SOGGA run on monoclinic thallium lead selenide (Tl2PbSe3) (space group C2/m) finished: DOS near EF (about ±0.4 eV) = 0.438 states/eV per atom
RPA@PBEsol run on Co6BSiGe (space group P-6), no spin (remark: doubtful: it includes the strain energy of another functional's geometry) finished: ΔE vs. the FM-initialized calculation = 68.82 meV per Co atom
DFT-HSE06 run on orthorhombic tantalum iridium phosphide (TaIrP) (space group Pnma) finished: DOS near EF (about ±0.4 eV) = 0.498 states/eV per atom
rev-vdW-DF2 run on orthorhombic ordered TiCl1.5Br1.5 (space group Amm2), (010) in-plane biaxial strain of -1.5% finished: volume per atom = 25.2 A^3/atom
DFT-r2SCAN run on monoclinic barium titanium tin oxide (Ba2Ti2SnO8) (space group C2/m) finished: hole effective mass (harmonic mean over directions) = 1.468 mₑ
SevenNet-0 (machine-learned potential) run on orthorhombic calcium chromium fluoride (CaCrF5) (space group Immm) finished: bulk modulus K = 76 GPa
LAK run on tetragonal ordered Mo0.5W0.5Se3 (space group P4mm) (remark: doubtful: it includes the strain energy of another functional's geometry) finished: heat of formation = 0.14 eV/atom
DD-r2SCANH run on monoclinic aluminum gold oxide (AlAu3O6) (space group C2/m), +0.5% [010] uniaxial strain finished: calculated minimum direct band gap = 2.642 eV